First-principles data

Within HSE06-D3(BJ)//r2SCAN+rVV10 with a ωB97M-V cluster correction, the etch step (*O)SiCl3 + HF(g) → *OH + SiCl3F(g) (HF breaking the last Si-O back bond; once the site has reacted with 1 HCl) on hydroxylated (0001) surface of α-quartz SiO2 with 9.7 geminal Si-OH groups per nm² (1.44 nm² cell) (remark: not checked against measurements) is found to have an adsorption energy E_ads before reaction (negative = exothermic) of -0.41 eV, a ΔE_rxn with reactants and products at infinite separation of -0.41 eV, an energy change on forming the adsorbed products from the separated reactants of -0.90 eV and an energy required to desorb the volatile reaction product of 0.49 eV. Within ωB97M-V//r2SCAN+rVV10 with a CCSD(T) cluster correction, the etch step (*Si)2(*SiH)SiH + HBr(g) → (*Si)2SiHBr + *SiH2 (HBr breaking the Si-Si dimer bond) on (2×1) Si(100) with H on every dimer atom, one each (1.18 nm² cell) (remark: not checked against measurements) is found to have an E_ads before reaction (negative = bound) of -0.16 eV and a reaction energy from the separated reactants to the product of -1.00 eV. Within RPBE//r2SCAN+rVV10, the reaction PH3(g) → PH2* + H* (dissociative adsorption) at the two atoms of one dimer (bare Ge and bare Ge) on otherwise H-terminated Si(001)-(2×1) (2.36 nm² cell) (remark: not checked against measurements) is found to have an E_ads before reaction (negative = bound) of -0.43 eV and a reaction energy relative to the separated reactants of -1.15 eV. The reaction O-H* + SiH2(NEt2)2 → O-SiH2(NEt2)* + HNEt2 (first ligand exchange) on hydroxylated (-111) surface of monoclinic HfO2, bearing 2.3 terminal and 2.3 bridging OH groups per square nanometre (1.31 nm² cell) was studied in RPBE//r2SCAN+rVV10 (remark: not checked against measurements; the reference surface relaxed to a lower form), where its E_ads before reaction (negative = bound) equals 0.70 eV, its energy of the separated products relative to the separated reactants equals 0.42 eV and its reaction energy from separated reactants to separated products, best site found equals -0.32 eV.